First-principles data

Task: estimate the PET-MAD-S 1.6 (machine-learned potential) result for LaCuSi3 in I4mm (remark: without LO-TO splitting).
Answer: top optical phonon 344 cm⁻¹

Q: What does PET-MAD-S 1.6 (machine-learned potential) give for orthorhombic AuRhScZn in No. 47?
A: The volume is 16 Å³ per atom.

Q: What does r2SCAN give for trigonal AlAs₃Bi₃In₅ in No. 156?
A: The density is 6.227 g/cm³, the mean distance to the nearest neighbour is 2.674 Å, the lattice constant a is 4.499 Å, the lattice constant c is 22.10 Å and the mean distance from the Bi site to its 4 nearest neighbours is 2.839 Å.

Task: estimate the r2SCAN result for rhombohedral Cl₆Cu₂InTl in No. 148.
Answer: volume 28 Å³ per atom